## AuNiPt8Ru2 in Pmm2, 2 + 2 superlattice
HSE06 hybrid DFT results
net magnetic moment: 0.76 μB per atom

## AuLiP2 in Cc
DFT-LDA results
remark: doubtful: the gap is so narrow that the bands may be crossed or inverted
computed band gap: 0.10 eV